Simulation summary

Calculations on GaAlN2 (R-3m) with PBEsol yield a calculated band-gap energy of 2.30 eV. With PBEsol, we obtain for SnNaSi (P4/nmm, tetragonal) a calculated band-gap energy of 0.00 eV.